DFT results

Crystal & Space group & Case & Method & Remark & Result \\
\hline
wurtzite InN & P63mc & -0.75% biaxial strain in the (11-20) plane & MACE-MPA-0 (machine-learned potential) & - & E(ε) − E(0) 1.076 meV per atom; average in-plane stress (σxx + σyy)/2 (tensile > 0) -1.420 GPa \\
AlOCl & - & sheet, on the lattice of VOCl & HSE & - & electron affinity (EA) 2.25 eV \\
zinc silicon nitride & P3m1, no. 156 & - & RPBE & - & direction-averaged hole mass mh (harmonic mean) 0.640 m_e \\
K2Ca2AsBi & P4mm, no. 99 & on the lattice of K2Ca2AsSb & GW (G₀W₀@PBE) & - & calculated band gap 1.40 eV \\
KLuZr2O6 & Pmm2, no. 25 & - & GGA-PBE & doubtful & direction-averaged hole mass mh (harmonic mean) 2.626 m_e \\
TiRhAl2 & Pmc21, no. 26 & - & DFT-LDA & doubtful: it includes the strain energy of another functional's geometry & E_form -0.61 eV per atom \\
YScHf2O7 & C2, no. 5 & - & RPBE & - & calculated lowest direct band-gap energy E_dir 4.934 eV \\
thortveitite-type yttrium disilicate & - & -3% biaxial strain in the (100) plane & SevenNet-l3i5 (machine-learned potential) & - & E(ε) − E(0) 14.38 meV per atom; average in-plane stress (σxx + σyy)/2 (tensile > 0) -5.708 GPa \\